Within rev-vdW-DF2, the band of the umbrella of CH3 bonded to C (mixed with the C-C stretch of CH2 bonded to C and Ru; 4 modes per cell) at the reacting site after the step O-H* + Ru(EtCp)(dmpd) → O-Ru(dmpd)* + EtCpH (dmpd = 2,4-dimethylpentadienyl) on hydroxylated (101) face of α-cristobalite SiO₂ with 4.9 OH nm⁻² present as single silanols (cell area 1.6 nm²) (remark: such values missed their lab check in r2SCAN+rVV10; the product may have lower forms) is found to have a harmonic wavenumber (intensity-weighted mean) of 1359 cm-1.